First-principles data

Within r2SCAN + SOC, Bi2CuVO7 (space group P-1) is found to have a magnitude of the valence-band spin splitting of 0.00 meV, a linear-in-k valence-band spin-splitting parameter of 0.00 eV Å, a conduction-electron spin splitting of 0.00 meV and a spin-splitting coefficient α for conduction electrons of 0.00 eV Å.

MnAu6 (space group P4/mmm) was studied in r2SCAN meta-GGA, where its EFG Vzz (Mn) equals -0.85 ×10²¹ V/m², its asymmetry parameter η of the Mn EFG tensor equals 0.01, its magnitude of CQ(Mn) equals 6.75 MHz and its highest ν_NQR(Mn) equals 2.02 MHz.